formula & space group & case & theory & remark & result \\
\hline
H adatom on Al-terminated RuAl(100) at an H precoverage of 16.7 nm⁻² & - & periodic surface cell of 1.07 square nanometres & optB88-vdW//rev-vdW-DF2 & the same calculation in rev-vdW-DF2 missed its lab check on clean surfaces; the layer rearranges into a higher form than its reference, and a lower one may exist & formation energy E$_{f}$ with respect to gaseous H$_{2}$ -0.20 eV; change in adsorption energy relative to the clean surface (positive = weaker binding) 0.04 eV \\
CH2 adsorbed on Si-terminated IrSi(011) (axes b < a < c) precovered with 8.9 CH3 per nm² & - & periodic surface cell of 1.57 square nanometres & RPBE//rev-vdW-DF2 & the same calculation in rev-vdW-DF2 missed its lab check on clean surfaces; the layer has a lower arrangement that the search missed & formation energy referenced to gas-phase CH$_{4}$ and H$_{2}$ 1.78 eV; change in adsorption energy relative to the clean surface (positive = weaker binding) 0.61 eV \\
interstitial N near the interface of Si4O5N2 on Si(001) & - & 1.5 Å into the Si from interface 2, bonded to 3 Si at charge +1, bonded to 2 Si at charge -1, Fermi level at the VBM of Si, against N2 molecules & r2SCAN & one site in one model; not checked against measurements & E$_{form}$(q = -1) 0.42 eV \\
atomic H adsorbed on Al/Rh-terminated RhAl(110) precovered with 3.0 Cl per nm² & - & 1.01 nm² cell & RPBE//rev-vdW-DF2 & the same calculation in rev-vdW-DF2 missed its lab check on clean surfaces & formation energy E$_{f}$ with respect to gaseous H$_{2}$ -0.40 eV; change in adsorption energy relative to the clean surface (positive = weaker binding) -0.04 eV \\
F-for-O substitution in amorphous In-Ga oxide with 1 In to every 5 Ga & - & O site, d(Ga–O) = 1.85, 1.85, 1.89 Å in the defect-free cell, E$_{F}$ = E$_{CBM}$, chemical potentials from ½F$_{2}$ and ½O$_{2}$ & HSE06 (relaxed in HSE06) & a learned potential made the glass; not checked against measurements; one site in one model; includes a lasting rearrangement of the glass & E$_{form}$, charge state +1 0.10 eV \\
aluminium & Fm$\bar{3}$m & neutral single vacancy & PBEsol on r2SCAN geometries & not checked against measurements & defect formation energy 0.69 eV \\
N vacancy close to the Si$_{3}$N$_{4}$/GaN interface for the two polar orientations of GaN & - & Si$_{3}$N$_{4}$/GaN interface #2 (N-polar, (000$\bar{1}$)), 2.2 Å on the amorphous Si$_{3}$N$_{4}$ side, bonded to 3 Si, E$_{F}$ at the valence-band top of GaN, N$_{2}$ molecules as reference & r2SCAN & one site in one model; a nearby site is lower; a lower state of another sort isn't counted; its rebonding leaves an atom further out short of a bond; not checked against measurements & E$_{form}$(q = +3) -2.18 eV \\
antimony on the silicon site near the SiO$_{2}$/Si$_{3}$N$_{4}$ interface & - & 1.3 Å into the amorphous SiO2 from interface 2, at a site bonded to 1 N + 3 O, Fermi level at the VBM of amorphous Si3N4, against rhombohedral Sb and Si & r2SCAN & one site in one model; not checked against measurements & E$_{form}$(q = +1) 5.61 eV; E$_{form}$(q = 0) 5.19 eV; E$_{form}$(q = -1) 5.65 eV \\
AlClI* on Al/Cu-terminated η2-CuAl(001), Miller indices in the b < c < a setting & - & - & optB88-vdW//rev-vdW-DF2 & the same calculation in rev-vdW-DF2 missed its lab check & ΔE$_{f}$ [Al(s), HCl(g), HI(g), H$_{2}$(g) reference] -3.58 eV \\
N substituting for O near the a-Al$_{2}$O$_{3}$/a-InGa$_{3}$Zn$_{2}$O$_{8}$ interface & - & 1.2 Å into the amorphous Al2O3 from interface 1, at a site bonded to 2 Al + 1 Ga, Fermi level at the VBM of amorphous InGa3Zn2O8, against N2 molecules and O2 molecules & HSE06 & one site in one model; not converged with the cell's size; not checked against measurements & E$_{form}$(q = +2) 1.59 eV; E$_{form}$(q = +1) 3.03 eV \\
O vacancy near the interface between monoclinic ZrO$_{2}$(001) and amorphous SiO$_{2}$, ZrO$_{2}$ on top & - & 0.6 Å into the amorphous SiO2 from interface 2, at a site bonded to 1 Si + 1 Zr, Fermi level at the VBM of monoclinic ZrO2, against O2 molecules & r2SCAN & one site in one model; not converged with the cell's size; not checked against measurements & E$_{form}$(q = +2) -0.30 eV \\
CH$_{3}$CC on Al-terminated Ni$_{2}$Al$_{3}$(10$\bar{1}$1) & - & - & r2SCAN+rVV10//rev-vdW-DF2 & the same calculation in rev-vdW-DF2 missed its lab check & formation energy referenced to gas-phase CH$_{4}$ and H$_{2}$ 3.40 eV \\
Al(CH3CH(CH2)CH3)Cp adsorbed on Al/Cu-terminated θ-CuAl2(101) & - & - & rev-vdW-DF2 & this method missed its lab check & formation energy (reference species: Al(s), CH$_{4}$(g), H$_{2}$(g)) 7.31 eV \\
CoCl adsorbed on Al/Co-terminated CoAl(110) precovered with 6.6 H per nm² & - & 0.91 nm² cell & optB88-vdW//rev-vdW-DF2 & the same calculation in rev-vdW-DF2 missed its lab check on clean surfaces & formation energy (reference species: Co(s), HCl(g), H$_{2}$(g)) -0.53 eV \\
CH$_{2}$CHCH$_{2}$ adsorbed on Si-terminated PtSi(011) (b < a < c) precovered with 12.7 Pt nm⁻² & - & periodic surface cell of 1.58 square nanometres & RPBE//rev-vdW-DF2 & the same calculation in rev-vdW-DF2 missed its lab check on clean surfaces; the surface itself rearranges; the layer rearranges into a lower form than its reference; the layer has a lower arrangement that the search missed; the layer is metastable & formation energy referenced to gas-phase CH$_{4}$ and H$_{2}$ 3.07 eV \\
F_O defect in a-In-Ga-Zn-O with a cation ratio of In:Ga:Zn = 1:3:2 & - & O site, d(Ga–O) = 1.87, 1.87, 1.88 Å in the defect-free cell, E$_{F}$ = E$_{CBM}$, chemical potentials from ½F$_{2}$ and ½O$_{2}$ & DD-PBE0 & a learned potential made the glass; not checked against measurements; one site in one model & E$_{form}$, charge state +1 0.70 eV \\